First-principles data

Bi2Sr2O7 [C2/m, #12]; GW (G0W0 from HSE06); calculated band-gap energy: 3.6 eV
Ni2Cu4Al7Sn [Pm]; DFT-PBEsol; density of states N(E) averaged over approximately EF ± 0.4 eV: 0.302 states/eV per atom
Mo5WTiTa [I4mm, #107]; DFT-r2SCAN; density of states N(E) averaged over approximately EF ± 0.2 eV: 0.517 states/eV per atom
LaCaPTe [R3m, #160]; DFT (LDA) (remark: without LO-TO splitting); top zone-centre optical mode: 243 cm-1
BiInCs2I6 [Fm-3m, #225], biaxially strained by -3% in the (111) plane; TPSSh; calculated smallest direct gap: 1.069 eV
Zn4Pd7NiHf4 [P-43m, #215], at the lattice parameters of Hf4NiPd7Sn4; MGGAC; density of states N(E) averaged over approximately EF ± 0.4 eV: 0.610 states/eV per atom
TiPbGe2O7 [C2, #5], at the lattice parameters of CaTiGe2O7; DFT-HSE06; mean NN distance: 1.798 Å; mean Pb-site bond distance (CN = 4): 2.365 Å
PbRaLi2Se4 [I-42m, #121]; PET-MAD-S 1.6 (machine-learned potential) (remark: without LO-TO splitting); top zone-centre optical mode: 267 cm-1
Zn7Cu [Fm-3m, #225]; DFT-PBEsol; volume per atom: 14 A^3/atom
ZrSiC2 [P3m1, #156]; DFT (LDA); calculated band-gap energy: 0.3 eV
TiNb2Mn3 [P4/mmm], +1.2% uniaxial strain along [001]; DFT-PBEsol; calculated band-gap energy: 0.0 eV
AlFeNaH6 [P312, #149], +1.5% biaxial strain parallel to (0001), zero out-of-plane strain; WC (remark: doubtful); harmonic mean of the directional hole effective masses: 6.570 m0
Co2Pt [P-3m1]; WC; density of states N(E) averaged over approximately EF ± 0.2 eV: 0.848 states/eV per atom; mean Fermi velocity ⟨vF⟩: 4.018 10⁵ m/s; spin polarization near EF: -58.33 %; largest local magnetic moment (spin contribution): 1.791 μB; orbital magnetic moment μL of the most magnetic species: 0.101 μB
In2Rh [Pnma, #62]; DFT-r2SCAN; volume per atom: 20 A^3/atom
Ir3TiSiGe [P-6m2, #187]; DFT-PBEsol; density of states N(E) averaged over approximately EF ± 0.2 eV: 0.863 states/eV per atom
Al3Pt2Co3 [R-3m, #166]; DFT-HSE06; magnetic moment: 0.8 Bohr magnetons per atom
y-Y2Si2O7, biaxially strained by +2% in the (001) plane; r2SCANh; calculated band-gap energy: 6.7 eV
C6H6Al2F2O4 [P-1, #2]; r2SCAN+D4 (remark: doubtful); harmonic mean of the directional hole effective masses: 1.790 m0
GaBP2 [P3m1], +1.6% biaxial strain in the (11-20) plane, other dimensions held; M08-HX; calculated smallest direct gap: 3.579 eV
A15 PtV3, uniaxially strained by -3% along [111]; DFT-r2SCAN; a-axis length: 4.774 Å; crystal density: 10.63 g/cm^3; mean NN distance: 2.452 Å; shortest Pt–X distance (X in the first shell): 2.648 Å; d_max from Pt to its first coordination shell: 2.689 Å; average transverse strain: 1.027 %; vs experiment: unstrained PtV3 (A15, Pm-3n): a = 4.814 Å
Cu9Mn2Sb [P4/mmm, #123], pressure: 1.5 GPa; DFT-PBEsol; volume per atom: 13 A^3/atom
AlCuAu2Te4 [C2, #5]; PET-OMat-S (machine-learned potential); energy difference ΔE with respect to the I-42m ordered configuration: 4.788 meV/atom
ZrCu2Se2Te [Imm2, #44]; r2SCAN+rVV10 (remark: doubtful); harmonic mean of the directional hole effective masses: 0.695 m0
Zn6AuMn [P4/mmm, #123], AFM stacking of FM (100) layers; DFT-PBEsol; density of states N(E) averaged over approximately EF ± 0.4 eV: 0.432 states/eV per atom; largest local magnetic moment (spin contribution): 2.738 μB; ΔE vs. FM start: 94.81 meV per Mn atom
RbYBiH [R3m], on the lattice of RbInBiH; HSE12s; calculated smallest direct gap: 2.037 eV
Cd2As3I [C2/c, #15], biaxially strained by +1% in the (010) plane; PET-OMAD-S+D3(BJ) (machine-learned potential); ΔE vs. the undeformed cell: 0.887 meV/atom; mean in-plane stress σ∥ (positive = tensile): 0.582 GPa
Sc6CN2 [C2/m]; BLYP; calculated band-gap energy: 0.0 eV
AuK2 [P6/mmm, #191]; DFT-PBEsol (remark: without LO-TO splitting); top zone-centre optical mode: 144 cm-1
Bi2ZnZr6 [P-62m, #189]; DFT-r2SCAN; single-crystal elastic constant C33: 149.3 GPa; single-crystal elastic constant C44: 68.30 GPa; Hill-averaged Poisson ratio: 0.269; vL (polycrystal): 4.713 km/s; shear sound speed (polycrystalline): 2.648 km/s; Debye temperature from elastic constants: 309.6 K
Fe7Si2O12 [C2/c, #15]; DFT-r2SCAN; ΔHf: -1.9 eV per atom
YScSe2O6F2 [Pm], +0.8% biaxial strain in the (010) plane; GLLB-SC; calculated smallest direct gap: 6.475 eV
MgNbFeAl [F-43m], on the lattice of MgNbRuAl; N12; largest local magnetic moment (spin contribution): 0.158 μB; Hill-averaged Poisson ratio: 0.305; vL (polycrystal): 5.536 km/s; shear sound speed (polycrystalline): 2.934 km/s; Debye temperature from elastic constants: 392.7 K